First-principles data

According to r2SCAN molecular dynamics, the recoil ejection of SO2 from the surface of monolayer MoS$_{2}$ with 5.7 O per nm² added (outward-normal kick to SO$_{2}$ (2× S-O, 1× S-Mo surface bonds, S at −1.18 Å relative to the highest atom), 1.40 nm² cell area, 0 K, one trajectory, 3.316 eV recoil, fragment comprising the kicked atoms and ligands that remained bound to them, less any that dissociated) (remark: may be off, as the trajectory didn't conserve energy well) has a greatest force pulling the departing fragment back of 4.78 eV/Å and a rise of the departing fragment at the greatest force of 0.52 Å.
At the r2SCAN molecular dynamics level, the recoil ejection of Zn from the surface of reconstructed OH-terminated a-InGaZnO$_{4}$ surface (kick along the outward normal to the Zn atom, which has 4 Zn-O bonds to the surface and lies 1.66 Å below the highest atom, 1.16 nm² cell at 0 K, one trajectory after a recoil of 14.99 eV, the departing fragment being the kicked atoms with any ligands that hung on them, less any that have broken away) (remark: a learned potential made the glass) shows a greatest force pulling the departing fragment back of 4.58 eV/Å and a rise of the departing fragment at the greatest force of 2.58 Å.
According to r2SCAN molecular dynamics, the recoil ejection of HfF(OH) from the surface of amorphous HfO2 with 6.7 OH per nm², then modified (added HF: 1.7 per nm²) (kick along the outward normal to the group HfF(OH) as a whole, which has 4 Hf-O bonds to the surface and whose Hf lies 2.06 Å below the highest atom, 1.19 nm² cell at 0 K, one trajectory after a recoil of 10.69 eV, the departing fragment being the kicked atoms with any ligands that hung on them, less any that have broken away) (remark: may be off, as the trajectory didn't conserve energy well; a learned potential made the glass) has a greatest force pulling the departing fragment back of 7.21 eV/Å and a rise of the departing fragment at the greatest force of 1.09 Å.
According to r2SCAN molecular dynamics, the recoil ejection of ZrCl from the surface of ($\bar{1}$11) surface of monoclinic ZrO$_{2}$, originally clean, then Cl-substituted (O replaced by 2 Cl, 3.0 per nm²) (21.91 eV recoil along the outward surface normal applied to ZrCl as a unit, bridging ligands included, 4 Zr-O, 1 Zr-Cl and 1 Cl-Zr surface bonds, Zr 2.35 Å beneath the topmost atom, 1.33 nm² supercell, T = 0 K, single MD trajectory, fragment taken as the kicked atoms with any ligands carried along, less any that detached) has a greatest force pulling the departing fragment back of 6.62 eV/Å and a rise of the departing fragment at the greatest force of 4.42 Å.
At the r2SCAN molecular dynamics level, the recoil ejection of WH from the surface of (110) surface of tungsten, initially bare, with 4.7 hydrogen atoms added per square nanometer (outward-normal kick to the whole WH group incl. shared ligands, 10 W-W, 1 W-H and 2 H-W bonds to the surface, W 1.11 Å below the highest atom, 0.85 nm² cell, 0 K, single trajectory at 11.4 eV recoil, departing fragment = kicked atoms plus ligands still attached, minus any that broke away) shows a greatest force pulling the departing fragment back of 3.88 eV/Å and a rise of the departing fragment at the greatest force of 0.69 Å.
At the r2SCAN molecular dynamics level, the recoil ejection of Si(CH3) from the surface of α-cristobalite SiO2(101) with 4.9 Si-CH3 per nm² (27.35 eV recoil of Si(CH$_{3}$) as a whole along the outward surface normal, 3 Si-O bonds to the surface, Si 2.42 Å below the highest atom, 1.63 nm² cell, 0 K, single trajectory, departing fragment = kicked atoms plus any ligands still attached, minus any atoms that broke away) shows a greatest force pulling the departing fragment back of 12.22 eV/Å and a rise of the departing fragment at the greatest force of 1.02 Å.
At the r2SCAN molecular dynamics level, the recoil ejection of F from the surface of initially bare Si(100), with buckled dimers (p(2×2)), then modified (added F: 16.9 per nm²) (kick along the outward normal to the F atom, which has 1 F-Si bond to the surface and is outermost, 1.18 nm² cell at 0 K, one trajectory after a recoil of 4.419 eV, the departing fragment being the kicked atoms with any ligands that hung on them, less any that have broken away) (remark: may be off, as the trajectory didn't conserve energy well) shows a greatest force pulling the departing fragment back of 4.38 eV/Å and a rise of the departing fragment at the greatest force of 2.10 Å.